First-principles data

| crystal | symmetry | system | method | result |
|---|---|---|---|---|
| Ti6IrGe2 | P-62m | neutral Ge-on-Ti antisite (14-fold site), 27-atom cell | r²SCAN+D3(BJ) | density of electronic states g(E) within roughly 0.4 eV on either side of the Fermi level 0.845 states/eV per atom |
| tetragonal SrPtSi | P4/nmm | - | optPBE-vdW | density of electronic states g(E) within roughly 0.4 eV on either side of the Fermi level 0.613 states/eV per atom |
| cubic Al5S8 | F-43m | P replacing S (PS) (3-fold site), 1 of 32 replaced | HSE06 hybrid DFT | density of electronic states g(E) within roughly 0.4 eV on either side of the Fermi level 0.184 states/eV per atom |
| trigonal TaWMo3N5 | P3m1 | Nb replacing W (NbW), 1 of 4 replaced | HSE06 hybrid DFT | density of electronic states g(E) within roughly 0.4 eV on either side of the Fermi level 0.384 states/eV per atom |
| cubic MgScZnIn | F-43m | Au replacing Mg (AuMg), 1 of 8 replaced | DFT (PBEsol) | density of electronic states g(E) within roughly 0.4 eV on either side of the Fermi level 0.376 states/eV per atom |
| NiAgAl2 | P4/mmm | Pt substituting for Ni, 1 in 8 | r2SCAN meta-GGA | density of electronic states g(E) within roughly 0.4 eV on either side of the Fermi level 0.260 states/eV per atom |
| cubic Sc3MgO | Pm-3m | - | DFT (PBEsol) | density of electronic states g(E) within roughly 0.4 eV on either side of the Fermi level 0.729 states/eV per atom; modulus of rigidity (Hill average) 66.57 GPa; Young's modulus (Voigt–Reuss–Hill average) 160.6 GPa; elastic constant C11 163.7 GPa; elastic constant C12 54.94 GPa; elastic constant C44 76.21 GPa |
| rhombohedral Ti3Nb3Ir2 | R32 | - | HISS | density of electronic states g(E) within roughly 0.4 eV on either side of the Fermi level 0.573 states/eV per atom |